According to DFT-PBEsol, the neutral O interstitial (O$_{\mathrm{i}}$) in Zr$_3$Ag [Pm$\bar{3}$m] (32-atom cell, Zr-rich) has an E$_f$ of -5.45 eV.
At the DFT-PBE level, the Cd$_5$HgS$_6$ (010) surface [Cm] (12.6 Å film) shows an E$_{vac}$ − E$_{CBM}$ of 4.65 eV.
At the DFT-PBE level, a substitutional Ga impurity at the Si site (GaSi) (site 2 of 2) in ScSi$_2$NbO$_8$ [I$\bar{4}$m2] (1 in 6) shows a lattice parameter along the a axis of 6.551 Å, a c-axis length of 6.083 Å, a mean distance between the dopant and its 4 nearest neighbours of 1.815 Å and a lattice volume change on a per-atom basis of 2.150 %.
According to DFT-r2SCAN, ordered Al$_{0.75}$Ga$_{0.25}$N [Cm] has a volume of 10.6 Å³/atom.
At the DFT (LDA) level, a sheet of TiAsI [P3m1] (1 layer) shows a calculated lowest direct band-gap energy E$_{dir}$ of 0.831 eV.
According to DFT-PBEsol, neutral Ag on the Rb site (AgRb) (site 1 of 2) in Rb$_4$AgFeF$_8$ [C2/m] (28-atom cell) (remark: not the ground state; doubtful: the moment doesn't fit the electron count, so bands are partly filled on this k-mesh) has a net μ$_{spin}$ per cell of 9.607 μB and a maximum local spin moment of 3.767 μB.
At the DFT (LDA) level, a substitutional Fe impurity at the Ti site (FeTi) in rutile titanium(IV) oxide (1 in 8) (remark: doubtful: the moment doesn't fit the electron count, so bands are partly filled on this k-mesh) shows a net μ$_{spin}$ per cell of 2.5 μB and a maximum local spin moment of 1.801 μB.
At the PBE+D3(BJ) level, ZrNbS$_3$Te [P3m1] shows a density of electronic states g(E) within roughly 0.4 eV on either side of the Fermi level of 0.750 states/eV per atom.
At the HSE06@PBE level, SiGe5N8 [Cc] shows a calculated maximum bandgap in the neighbourhood of the Fermi energy of 4.208 eV and a calculated energy of the lowest unoccupied state relative to the highest occupied state of 4.208 eV.
At the RPBE level, VNbC2 [P-6m2] shows a calculated band-gap energy of 0.00 eV.
At the DFT-PBE level, CdZrO$_3$ (cadmium zirconate) [R32] shows a hole effective mass (harmonic mean over directions) of 1.561 mₑ, a G$_H$ of 38.07 GPa, a modulus of elasticity (Hill average) of 104.3 GPa, an elastic constant C$_{11}$ of 208.8 GPa, an elastic constant C$_{12}$ of 128.7 GPa and an elastic constant C$_{13}$ of 87.27 GPa.
According to mBJ, a substitutional Bi impurity at the As site (BiAs) (site 1 of 4) in ordered GaP$_{0.2}$As$_{0.8}$ [R3m] (6.25% Bi) has a calculated maximum bandgap in the neighbourhood of the Fermi energy of 1.224 eV and a calculated energy of the lowest unoccupied state relative to the highest occupied state of 1.224 eV. Experimentally, undoped GaP0.2As0.8 (alloy, F-43m) has a band gap of 1.65 eV (300 K, direct, electroreflectance).
At the AM05 level, CoRu [P4/mmm] shows a total magnetic moment per atom of 0.25 μB/atom.
According to DFT-r2SCAN, the Ag$_2$CuSn (010) surface [P2$_1$/m] (6.8 Å film) has a calculated band-gap energy of 0.00 eV.
At the RPBE level, CoCu [P-3m1] shows a total magnetic moment per atom of 0.81 μB/atom.
At the vdW-DF-cx level, a neutral Ga vacancy in Ti2GaC MAX phase [P63/mmc] (32-atom cell, from the pure elements) (remark: doubtful: it includes the strain energy of another functional's geometry) shows an E$_f$ of 3.01 eV.